## fluorinated β-Ga2O3(010), θ(F) = 11.6 nm⁻², reaction Ga* + 3 F* + Si(CH3)3(OCH3)(g) → Ga vacancy + GaF2(OCH3)(g) + SiF(CH3)3(g) at a top Ga atom (originally bonded to 3 F and 2 O), 1.37 nm² cell
RPBE//r2SCAN+rVV10 results
remark: r2SCAN+rVV10 missed its lab check on which materials etch; the surface is metastable, as it has a lower form
total reaction energy per atom removed: 1.85 eV